With r2SCAN ΔSCF on r2SCAN+rVV10 geometries, we obtain for an N atom (bonded to 2 C and Al; accepting an H bond from O; one of 2 alike) of intact adsorbed Al(NMe2)3 on (101) face of alpha-cristobalite SiO2 carrying 4.9 hydroxyls per square nanometre as single silanols (θ = 0.61 nm⁻²) (remark: not checked against measurements; at best metastable, as a reacted form is lower) a core-level N 1s binding-energy shift (relative to N bonded to 2 C and Al in gaseous Al(NMe2)3) of 0.12 eV, an initial-state part of the N 1s shift (relative to N bonded to 2 C and Al in gaseous Al(NMe2)3) of 0.74 eV and a final-state (screening) part of the N 1s shift (relative to N bonded to 2 C and Al in gaseous Al(NMe2)3) of -0.62 eV.